At the r2SCAN+rVV10 level, Th₂RuSnGe₂ in Imm2 shows a computed energy band gap of 0.0 eV.
At the VASP (PBEsol with hybrid band edges) level, Ge, doped with 10^19.91 cm⁻³ Ga, grown at 720 °C with 10^−1 bar of hydrogen, annealed at 300 °C shows a log₁₀ of the hole density in cm⁻³ of 19.91, an acceptor ionisation energy of 0.00817 eV, a log₁₀(compensating charge density/cm⁻³) of 12.14 and a thermodynamic supersaturation of -0.358 eV.
According to PET-MAD (on structures that it relaxed, not DFT), the (210) surface of NbCoP in Pnma has a NH₃ dissociation barrier starting from the gas-phase molecule, with energies and relaxed structures from a machine-learned interatomic potential of 0.35 eV and a ΔE‡(NH₃* dissociation, MLIP//MLIP) of 1.51 eV.
As measured, SrAl2 (Imma) has a density of 3.12 g/cm³ (orthorhombic). According to DFT (PBE), KHg2-type SrAl₂ has a density of 3.11 g cm⁻³, a formation energy ΔE_cp relative to the most competing phases of -8 meV per atom, an atomization energy per atom of 3.09 eV/atom and a DOS(E_F) of 0.26 per eV per atom.
At the DFT (r2SCAN) level, Ir₃In₃B in P-62m shows a heat of formation of -0.3 eV/atom.
At the the study of a defect (r2SCAN, against HSE06's band edges) level, Hᵢ in PaO(PO₄) in C2/c shows a defect formation energy (DFE) with E_F at the center of the band gap, under defect-favoring growth conditions of 0.19 eV.
At the DFT (r2SCAN) level, ZrO(SO4) in C2/c shows a mean atomic volume of 14 Å³ per atom.
At the DFT (r2SCAN) level, the (171) surface of PdAl12 in Cmmm shows a specific surface energy of 0.9 J m-2.